Simulation summary

When orthorhombic YAlSe3 in No. 36 is calculated with r2SCAN+rVV10, the bulk modulus K is 31 GPa.

When rhombohedral Sc2ZrCu9 in No. 166 is calculated with r²SCAN, the CIE 1976 lightness is 80, the CIELAB a* is 0.00, the CIELAB yellow-blue coordinate b* is 11 and the CIE 1976 a,b chroma is 11.

When RbAgZrCl6 in P-31c is calculated with r2SCAN + SOC, the valence-band spin splitting is 0.00 meV, the VB spin-splitting coefficient α is 0.00 eV Å, the spin splitting of the conduction band is 0.00 meV and the linear spin-splitting coefficient of the conduction band is 0.00 eV Å.

We ran r²SCAN on Zr4RhAg in Cmmm and found that its Re(ε) at 633 nm is -4.7 and its ε″(633 nm) is 29.